Simulation summary

TlCdN3O6 [R3, no. 146], point defect Se(O) (site 1 of 2), dopant: Se, 4.17%; HSE06 hybrid DFT; computed largest spacing between adjacent energy levels near the Fermi level 2.823 eV; computed E_LUMO − E_HOMO 2.823 eV
NbMo3S4Se4 [P-6m2], As substituting for Se (next to 3 Nb), 1 in 16; r2SCAN+rVV10; electronic DOS in a window of about ±0.4 eV centered on the Fermi energy 0.221 states/eV per atom
double perovskite ReCa3O6, point defect Ta(Re), 1-in-4 replacement; HSE06 hybrid DFT; M_tot per cell 2 μ_B; maximum site-projected spin moment 0.519 μ_B
TiSrSb2 [R-3m, no. 166]; r2SCAN meta-GGA; mean atomic volume 28.4 Å^3/atom